- alpha-Al<sub>2</sub>O<sub>3</sub> in R-3c, Ta at the Al position, charge +1, spin 1/2, about C1 symmetry, nucleus: Al with 6 O at 1.85 to 1.98 Å, 3.59 Å from the atom with the most spin: DD-PBE0 on HSE06 geometries quadrupole coupling constant C<sub>Q</sub>(²⁷Al) 1.79 MHz, Voronoi spin population of the atom 0.004 electrons
- wurtzite AlN in P63mc, Mg on Al's site next to Mg on Al's site, charge 0, spin 1, about Cs symmetry, nucleus: Al with 4 N at 1.87 to 1.91 Å, 4.43 Å from the atom with the most spin, mean of 2 alike: r²SCAN on HSE06 geometries quadrupole coupling constant C<sub>Q</sub>(²⁷Al) 4.85 MHz, Voronoi spin population of the atom -0.004 electrons